Computed values

6-atom Zn cluster supported on H-covered Ru(0001) (one full layer of H, all in fcc hollows), unreacted with the surface by RPBE (remark: the same calculation in r2SCAN+rVV10 missed its lab check; a larger cell may hold a lower, longer shape; rests on an intact structure that is metastable against reacting with the surface) → flat-lying to heaped or upright conversion energy 0.06 eV
Sb_4 on TiN(111):O, with O in all sites of the next N layer, unreacted with the surface by PBEsol (remark: the same calculation in r2SCAN+rVV10 missed its lab check; an idealized termination; the flat form isn't level) → flat-lying to heaped or upright conversion energy -0.87 eV
Au_3/β-Si3N4(10-10), NH2 density 4.5 nm⁻², NH density 4.5 nm⁻², unreacted with the surface by PBEsol (remark: the same calculation in r2SCAN+rVV10 missed its lab check; may include a change of the surface itself) → flat-lying to heaped or upright conversion energy 0.66 eV
Nb4 cluster adsorbed on clean GaAs(110), unreacted with the surface by r2SCAN+rVV10 (remark: this method missed its lab check; a much lower form counts as reacted only by a slightly stretched bond; a larger cell may hold a lower, longer shape; rests on an intact structure that is metastable against reacting with the surface; the flat form isn't level) → flat-lying to heaped or upright conversion energy 0.33 eV
5-atom Pd nanocluster on a single-layer 1T-HfS2 nanosheet, unreacted with the surface by rev-vdW-DF2 (remark: the same calculation in r2SCAN+rVV10 missed its lab check) → flat-lying to heaped or upright conversion energy 1.13 eV
a 6-atom Zn cluster on monolayer MoS2, unreacted with the surface by r2SCAN+rVV10 (remark: this method missed its lab check; a larger cell may hold a lower, longer shape) → flat-lying to heaped or upright conversion energy 0.33 eV
Mg4 cluster adsorbed on clean ZrN(100), unreacted with the surface by RPBE (remark: the same calculation in r2SCAN+rVV10 missed its lab check; the program warned about an electronic state) → flat-lying to heaped or upright conversion energy 1.03 eV
Al_6 cluster on monolayer MoSe2, unreacted with the surface by rev-vdW-DF2 (remark: the same calculation in r2SCAN+rVV10 missed its lab check) → flat-lying to heaped or upright conversion energy -0.74 eV
Pt_6 cluster supported on bare rutile TiO2(110), unreacted with the surface by HSE06+D3(BJ)//r2SCAN+rVV10 (remark: the same calculation in r2SCAN+rVV10 missed its lab check; the program warned about an electronic state; depends on the slab's thickness) → flat-lying to heaped or upright conversion energy -0.62 eV
Nb4 cluster adsorbed on clean GaN(10-10), unreacted with the surface by r2SCAN+rVV10 (remark: this method missed its lab check; the flat form isn't level) → flat-lying to heaped or upright conversion energy 1.55 eV
Ni_3 cluster on the clean wurtzite ZnO(10-10) surface, unreacted with the surface by rev-vdW-DF2 (remark: the same calculation in r2SCAN+rVV10 missed its lab check; rests on an intact structure that is metastable against reacting with the surface; the heaped form may be barely stable, or a saddle) → flat-lying to heaped or upright conversion energy 1.04 eV
Mo5 cluster adsorbed on clean IrO2(110), unreacted with the surface by r2SCAN+rVV10 (remark: this method missed its lab check; rests on an intact structure that is metastable against reacting with the surface; the thin slab distorts) → flat-lying to heaped or upright conversion energy -0.01 eV
a 6-atom Fe cluster on Si(111), with one CH3 on each top Si atom, unreacted with the surface by PBEsol (remark: the same calculation in r2SCAN+rVV10 missed its lab check; may include a change of the surface itself; an atom lies within the surface; the lowest form lies wholly beneath the top layer; rests on an intact structure that is metastable against reacting with the surface; the flat form may be barely stable, or a saddle; its magnetic state differs between methods; the flat form isn't level) → flat-lying to heaped or upright conversion energy -0.61 eV
supported cluster of 5 niobium atoms on bare β-Mo2N(001), unreacted with the surface by RPBE (remark: the same calculation in r2SCAN+rVV10 missed its lab check) → flat-lying to heaped or upright conversion energy -0.33 eV
Mn ad-cluster of 6 atoms on Ti(0001), unreacted with the surface by PBEsol (remark: the same calculation in r2SCAN+rVV10 missed its lab check; includes a change of the slab's own moment; the program warned about an electronic state; the slab's magnetism may be an artefact; its magnetic state differs between methods) → flat-lying to heaped or upright conversion energy 0.65 eV
a 4-atom Sb cluster on monolayer MoTe2, unreacted with the surface by HSE06+D3(BJ)//r2SCAN+rVV10 (remark: the same calculation in r2SCAN+rVV10 missed its lab check) → flat-lying to heaped or upright conversion energy -1.45 eV
Mg4 cluster adsorbed on clean MgO(100), unreacted with the surface by r2SCAN+rVV10 (remark: this method missed its lab check; a larger cell may hold a lower, longer shape) → flat-lying to heaped or upright conversion energy -0.12 eV
Sn_4 on monolayer h-BN, unreacted with the surface by PBEsol (remark: the same calculation in r2SCAN+rVV10 missed its lab check) → flat-lying to heaped or upright conversion energy 0.19 eV
cluster of 6 nickel atoms on hydroxylated monoclinic HfO2(-111) with terminal and bridging OH densities of 2.3 and 2.3 per nm², unreacted with the surface by PBEsol (remark: the same calculation in r2SCAN+rVV10 missed its lab check) → flat-lying to heaped or upright conversion energy -0.89 eV
6-atom zinc nucleus on the clean distorted cubic TaN(100) surface, unreacted with the surface by RPBE (remark: the same calculation in r2SCAN+rVV10 missed its lab check; a larger cell may hold a lower, longer shape; a soft, vacancy-free slab, unlike the real crystal) → flat-lying to heaped or upright conversion energy 0.32 eV
Al_n cluster (n = 2) on silylated α-cristobalite SiO2(101) (OSiMe3 coverage 2.4 nm⁻², OH coverage 2.4 nm⁻²), unreacted with the surface by HSE06+D3(BJ)//r2SCAN+rVV10 (remark: the same calculation in r2SCAN+rVV10 missed its lab check; may include a change of the surface itself; an atom lies within the surface; the flat form isn't level) → flat-lying to heaped or upright conversion energy -0.07 eV
Sn_3 supported on the 0.5 ML (2×1) phase of O chemisorbed in the threefold hollows of W(110), unreacted with the surface by RPBE (remark: the same calculation in r2SCAN+rVV10 missed its lab check) → flat-lying to heaped or upright conversion energy 0.56 eV
Bi_5 on unpassivated Ge(100) p(2×2) (buckled-dimer reconstruction), unreacted with the surface by r2SCAN+rVV10 (remark: this method missed its lab check) → flat-lying to heaped or upright conversion energy 0.31 eV
3-atom Pt nanocluster on a single-layer 1T-PtSe2 nanosheet, unreacted with the surface by rev-vdW-DF2 (remark: the same calculation in r2SCAN+rVV10 missed its lab check; rests on an intact structure that is metastable against reacting with the surface) → flat-lying to heaped or upright conversion energy 0.15 eV
adsorbed Mg3 cluster on fully H-capped 4H-SiC(0001) (one Si–H bond per top-layer Si), unreacted with the surface by rev-vdW-DF2 (remark: the same calculation in r2SCAN+rVV10 missed its lab check) → flat-lying to heaped or upright conversion energy 0.18 eV
rhenium cluster (n = 6) on a bare WC(0001) substrate with an tungsten-terminated surface, unreacted with the surface by PBEsol (remark: the same calculation in r2SCAN+rVV10 missed its lab check) → flat-lying to heaped or upright conversion energy 1.48 eV
a 6-atom Sn cluster on Rh(111), unreacted with the surface by PBEsol (remark: the same calculation in r2SCAN+rVV10 missed its lab check; a larger cell may hold a lower, longer shape) → flat-lying to heaped or upright conversion energy 1.79 eV
a 5-atom Mg cluster on Mo(110), unreacted with the surface by PBEsol (remark: the same calculation in r2SCAN+rVV10 missed its lab check) → flat-lying to heaped or upright conversion energy 1.41 eV
Co4 cluster adsorbed on clean AlN(10-10), unreacted with the surface by r2SCAN+rVV10 (remark: this method missed its lab check) → flat-lying to heaped or upright conversion energy 0.46 eV
Zn ad-cluster of 6 atoms on Al(111), unreacted with the surface by RPBE (remark: the same calculation in r2SCAN+rVV10 missed its lab check; a larger cell may hold a lower, longer shape) → flat-lying to heaped or upright conversion energy 0.14 eV
Sb4 cluster adsorbed on clean NiAl(110), unreacted with the surface by RPBE (remark: the same calculation in r2SCAN+rVV10 missed its lab check) → flat-lying to heaped or upright conversion energy 2.39 eV
Re_6 cluster on monolayer WS2, unreacted with the surface by r2SCAN+rVV10 (remark: this method missed its lab check) → flat-lying to heaped or upright conversion energy -2.94 eV